Simulation summary

Formula; Case; Functional; Remark; Result
amorphous In-Ga-Zn-O (In:Ga:Zn = 5:1:3); Zn atom (bonded to 4 O at 1.91 to 2.04 Å), defect-free, melt-quenched sample 4; HSE06 on r2SCAN geometries; "such values missed their lab check; a learned potential made the glass"; quadrupole coupling C_Q of ⁶⁷Zn -21.2 MHz
amorphous In-Ga-Zn-O (In:Ga:Zn = 1:1:4); Zn atom (bonded to 4 O at 1.92 to 2.03 Å), defect-free, melt-quenched sample 2; LAK on r2SCAN geometries; "such values missed their lab check; a learned potential made the glass"; quadrupole coupling C_Q of ⁶⁷Zn -20.7 MHz
low-density non-crystalline InGaZnO4 (mass density 5.53 g/cm³); "Zn atom (bonded to 3 O and 1 H; to 3 O without the defect; 1.72 Å from the defect) at interstitial H (charge -1; as H on metal; nearest metals Zn at 1.7 Å, Zn at 1.7 Å, Ga at 3.3 Å, Zn at 3.5 Å and In at 3.7 Å)"; HSE06 on r2SCAN geometries; "such values missed their lab check; a learned potential made the glass; usually not the lowest form at this charge"; quadrupole coupling C_Q of ⁶⁷Zn -15.3 MHz
amorphous InZnO_x (In/Zn = 1/1); Zn atom (bonded to 4 O at 1.87 to 2.30 Å), defect-free, melt-quenched sample 3; r2SCAN with semicore states; "such values missed their lab check; a learned potential made the glass; the sign means little, as η is near 1"; quadrupole coupling C_Q of ⁶⁷Zn 42.8 MHz
amorphous In-Ga-Zn oxide (In:Ga:Zn = 1:2:1); "Zn atom (bonded to 3 O and 1 H; to 4 O without the defect; 1.71 Å from the defect) at an O vacancy holding one H (charge +1; as H on metal; the missing O was bonded to 1 Ga and 3 Zn; nearest metals Zn at 1.7 Å, Zn at 1.9 Å, Zn at 2.1 Å, Ga at 2.7 Å and In at 3.5 Å)"; HSE06 on r2SCAN geometries; "such values missed their lab check; a learned potential made the glass"; quadrupole coupling C_Q of ⁶⁷Zn 24.5 MHz
amorphous In-Ga-Zn oxide (In:Ga:Zn = 5:1:6); "Zn atom (with a share of the trapped electrons; neighbours O at 1.98, 1.98 and 1.99 Å; nearest metal In at 2.61 Å; 4.49 Å from the defect) at an O vacancy holding one H (charge -1; as H on metal; the missing O was bonded to 1 In, 1 Ga and 1 Zn; nearest metals Ga at 1.6 Å, In at 2.2 Å, Zn at 2.9 Å, In at 3.3 Å and In at 3.5 Å)"; HSE06 on r2SCAN geometries; "such values missed their lab check; a learned potential made the glass; it may ionize in a larger cell; metals trap two of the electrons, and in HSE06 such forms are almost never as stable as charge +1; the sign means little, as η is near 1"; "quadrupole coupling C_Q of ⁶⁷Zn -7.8 MHz; field-gradient asymmetry η 0.94"
amorphous In-Zn oxide (In:Zn = 1:3); "Zn atom (bonded to 3 O; to 4 O without the defect; 1.85 Å from the defect) at an O vacancy (charge 0; the missing O was bonded to 2 In and 2 Zn; nearest metals Zn at 1.6 Å, Zn at 1.8 Å, In at 1.9 Å, In at 2.8 Å and Zn at 2.9 Å)"; HSE06 on r2SCAN geometries; "such values missed their lab check; a learned potential made the glass"; quadrupole coupling C_Q of ⁶⁷Zn -20.3 MHz
amorphous In-Ga-Zn-O (In:Ga:Zn = 1:3:6); Zn atom (bonded to 4 O at 1.88 to 2.03 Å), defect-free, melt-quenched sample 3; HSE06 on r2SCAN geometries; "such values missed their lab check; a learned potential made the glass"; quadrupole coupling C_Q of ⁶⁷Zn 24.8 MHz
amorphous In-Ga-Zn-O (In:Ga:Zn = 1:1:2); "Zn atom (bonded to 4 O; 3.37 Å from the defect) at an O vacancy holding two H (charge +2; as one H on metal and a hydroxyl; the missing O was bonded to 2 In and 2 Zn; nearest metals Zn at 1.8 Å, In at 2.1 Å, In at 2.4 Å, Zn at 3.0 Å and Ga at 3.4 Å)"; LAK on r2SCAN geometries; "such values missed their lab check; a learned potential made the glass"; quadrupole coupling C_Q of ⁶⁷Zn 20.1 MHz
amorphous GaZnO_x (Ga/Zn = 5/1); "Zn atom (bonded to 5 O; to 4 O without the defect; 3.48 Å from the defect) at interstitial H (charge -1; as a hydroxyl; nearest metals Ga at 2.5 Å, Ga at 2.6 Å, Ga at 2.6 Å, Ga at 2.7 Å and Ga at 2.8 Å)"; r²SCAN; "such values missed their lab check; a learned potential made the glass; metals trap two of the electrons, and in HSE06 such forms are almost never as stable as charge +1"; "quadrupole coupling C_Q of ⁶⁷Zn 15.0 MHz; field-gradient asymmetry η 0.22"
amorphous In-Ga-Zn-O (In:Ga:Zn = 3:1:2); "Zn atom (bonded to 4 O; 3.59 Å from the defect) at an O vacancy holding one H (charge -1; as H on metal; the missing O was bonded to 3 In; nearest metals In at 1.5 Å, In at 2.2 Å, Ga at 2.5 Å, In at 2.7 Å and In at 3.5 Å)"; HSE06 on r2SCAN geometries; "such values missed their lab check; a learned potential made the glass; it may ionize in a larger cell; metals trap two of the electrons, and in HSE06 such forms are almost never as stable as charge +1; includes a lasting rearrangement of the glass"; quadrupole coupling C_Q of ⁶⁷Zn 15.1 MHz
amorphous InZnO_x (In/Zn = 2/1); "Zn atom (bonded to 4 O; 3.74 Å from the defect) at an O vacancy (charge 0; the missing O was bonded to 3 In; nearest metals In at 1.6 Å, In at 2.0 Å, In at 2.3 Å, In at 3.6 Å and In at 3.6 Å)"; HSE06 on r2SCAN geometries; "such values missed their lab check; a learned potential made the glass; it may ionize in a larger cell"; quadrupole coupling C_Q of ⁶⁷Zn -18.6 MHz